When Br1 Eu2 P1 (R-3m) is calculated with HSE12, the net spin moment is 3.50 μ_B/atom. We ran BEEF-vdW on In substituting for Sn in AuSnSb2 (I-42d) (1 in 8) (remark: doubtful: it includes the strain energy of another functional's geometry) and found that its energy of substitution is 0.10 eV. We ran r2SCAN on a neutral indium antisite on the aluminum site (In_Al) (site 2 of 2) in Al2 In1 N4 Sc1 (Pmm2) (32-atom cell) and found that its mean outward relaxation of the nearest neighbours around the defect is 0.122 Å and its maximum host-atom displacement is 0.135 Å. We ran HSEsol on a thin film exposing the (100) face of Ca1 Rb1 Sb1 (about 11 Å thick) and found that its computed direct band gap is 1.750 eV.